Computed values

r²SCAN predicts that La migration by the vacancy mechanism in Ti5Si3 in P63/mcm (on Ti's site, paired with a vacancy of Ti) has a μ(La) in the lowest-energy state of 0 μ_B, a ground-state relaxation volume of 10.7 Å³, a closest La-Ti contact in the lowest-energy structure of 2.67 angstrom and a closest La-Si contact in the lowest-energy structure of 2.72 angstrom. rev-vdW-DF2//r²SCAN+rVV10 predicts that WF6 on the clean zb-ZnS(110) surface (coverage 0.82 per nm², intact) (remark: the same calculation in r2SCAN+rVV10 missed its lab check) has an adsorption energy E_ads (negative = exothermic) of -0.17 eV. r²SCAN gives palladium diffusing by the vacancy mechanism in AlSc in Pm-3m (on Sc's site, paired with a vacancy of Sc) (remark: not checked against measurements; may not be converged with the cell's size) a solute–vacancy binding energy (positive = attractive) of 0.09 eV. r²SCAN+rVV10 predicts that atomic N adsorbed on GaN(10-10), with one NH2 on each top Ga and one H on each top N (coverage 1.01 per nm²) (remark: at best metastable, as a reacted form is lower in r2SCAN+rVV10) has an adsorption-induced deformation energy of the surface of 0.60 eV, an interaction energy of the deformed adsorbate and surface of -1.86 eV, a nonlocal dispersion contribution to the adsorption energy of -0.10 eV, a ΔE_ZPE on adsorption of 0.09 eV and a highest harmonic ν̃ of the adsorbate of 1015 1/cm. r²SCAN+rVV10//rev-vdW-DF2 predicts that the reaction Al(C2H5)(dmap)* → Al(C2H5)* + dmap* on Al/Cu-terminated θ-CuAl2(101) (dmap: 1-dimethylamino-2-propoxide) (remark: the same calculation in rev-vdW-DF2 missed its lab check) has an intrinsic activation energy of the surface step, from the adsorbed reactant of 1.58 eV. optB86b-vdW on r²SCAN geometries gives platinum diffusing by the vacancy mechanism in zirconium diboride in P6/mmm (on Zr's site, paired with a vacancy of Zr, rich limits set by the pure elements or spontaneous vacancies, ignoring other compounds) (remark: the same calculation in r2SCAN missed its lab check; may not be converged with the cell's size; an upper bound; diffusion in real samples may be far faster) an activation energy of diffusion with equilibrium vacancies, Zr-rich of 9.39 eV and an activation energy of diffusion with equilibrium vacancies, B-rich of 6.23 eV. r²SCAN+rVV10 gives the (11-20) 180° domain wall in wurtzite CuBr (the armchair inversion boundary) (remark: not checked against measurements; the functionals may have ended in unlike forms of the wall; a lower form on the path isn't counted) a domain wall energy of -19 mJ/m². transition-state theory with Eckart tunneling on ωB97M-V//ωB97X-D3(BJ) predicts that the gas-phase ligand exchange Ru(acac)3 + BH3 → RuH(acac)2 + BH2OC(CH3)(CHC(CH3)(O)) (acac: acetylacetonate) (remark: not checked against measurements; overstated, as the saddle lies below the reactants) has a log₁₀ of the second-order rate constant (cm³ molecule⁻¹ s⁻¹) in the infinite-pressure limit at 100 °C of -12.5, a log₁₀ of the second-order rate constant (cm³ molecule⁻¹ s⁻¹) in the infinite-pressure limit at 200 °C of -12.9, a log₁₀ of the second-order rate constant (cm³ molecule⁻¹ s⁻¹) in the infinite-pressure limit at 300 °C of -13.1 and a log₁₀ of the second-order rate constant (cm³ molecule⁻¹ s⁻¹) in the infinite-pressure limit at 400 °C of -13.3. TASK gives interstitially incorporated O close to where an amorphous Al2O3 film meets a single layer of MoS2 (5.5 Å into the amorphous Al2O3 from interface 1, bonded to 2 Al + 1 O at charge +1, bonded to 3 Al at charge -2) (remark: one site in one model; its depth differs with its charge; the same calculation in HSE06 missed its lab check) a disproportionation energy U_eff for 2 D^q → D^(q+1) + D^(q−1), q = 0 of 1.08 eV. r²SCAN predicts that an O atom (bonded to 2 In and 2 Zn; 3.20 Å from the defect) at interstitial H (charge +1; as a hydroxyl; nearest metals Zn at 2.5 Å, Zn at 2.5 Å, In at 2.7 Å, In at 2.7 Å and In at 2.8 Å) in amorphous ternary oxide containing indium and zinc in a mole ratio of 5 to 1 (remark: not checked against measurements; a learned potential made the glass; without the cell's charged background, about 0.2 eV higher per unit of positive charge; with the core hole its sign may differ) has an O 1s binding energy shift without final-state effects, relative to the O average in the defect-free film of 0.55 eV and an initial-state contribution to the O 1s binding energy shift, referenced to the same atom with no defect present of 0.03 eV. RPBE on r²SCAN geometries predicts that lithium diffusing by the vacancy mechanism in silver in Fm-3m (on Ag's site, paired with a vacancy of Ag) (remark: not checked against measurements) has a migration barrier in all three dimensions of 0.54 eV, an E_saddle,max (solute hops) − E_min (solute–vacancy pair) of 0.31 eV and a solute–vacancy binding energy (positive = attractive) of 0.00 eV. HSE predicts that the silicon-gallium pair (Si_Zr–Ga_Zr) in m-zirconia (charge 0, spin 1/2, about C1 symmetry, nucleus: Zr with 7 O at 2.04 to 2.36 Å, 2.16 Å from the atom with the most spin) (remark: a lower, rearranged state exists) has a quadrupole interaction constant eQV_zz/h for zirconium-91 of 30.0 MHz, an EFG asymmetry parameter η of 0.79, a Voronoi spin population of the atom of -0.005 electrons, an integrated s spin density inside the atomic PAW sphere of -0.001 electrons and a d-projected spin magnetization within the atom's PAW sphere of -0.004 electrons. RPBE on rescaled r²SCAN geometries gives a free-standing (0001) slab, 1.48 nm thick, of vanadium disilicide in P6222 (7 atomic layers, 300 K, current along [10-10]) (remark: not checked against measurements) a width-normalised ballistic conductance for a chemical potential shift of -0.2 eV of 6.43 G₀/nm, a width-normalised ballistic conductance for a chemical potential shift of -0.1 eV of 6.17 G₀/nm, a width-normalised ballistic conductance for a chemical potential shift of +0.1 eV of 6.14 G₀/nm and a width-normalised ballistic conductance for a chemical potential shift of +0.2 eV of 6.06 G₀/nm. r²SCAN gives Ga_As near the Al2O3/In0.5Ga0.5As(001) heterointerface on the cation-terminated face (4.7 Å into the In0.5Ga0.5As from interface 2, the lower cation-terminated (001) face of In0.5Ga0.5As against Al2O3, at a site bonded to 2 Ga + 2 In) (remark: one site in one model; not converged with the cell's size; the same calculation in HSE06 missed its lab check) an E_t − E_v (0/-1), In0.5Ga0.5As of 0.15 eV. r²SCAN gives the copper-calcium pair (Cu_i–Ca_Hf) in m-hafnium oxide (charge -1, atom: Ca with 7 O at 2.27 to 2.37 Å and 1 Cu at 2.68 Å, part of the defect) a QTAIM atomic charge of Ca in the ground state of 1.54 e. harmonic transition-state theory on optB88-vdW//rev-vdW-DF2 gives bond scission in CHCHCCHCHCHC* to give CHCCHCHCHC* and CH* on NiSi(010) with a mixed Ni–Si termination (axis convention b < a < c) (remark: the same calculation in rev-vdW-DF2 missed its lab check on barriers; the surface itself rearranges; the barrier may be too low, as DFT didn't follow the whole path) a log10 k_fwd (s⁻¹) at 200 °C of 0.3, a log10 k_fwd (s⁻¹) at 300 °C of 2.6, a log10 k_fwd (s⁻¹) at 400 °C of 4.2 and a common logarithm of the rate constant of the back reaction in s⁻¹ per site, at 300 °C and unit coverages of 5.0.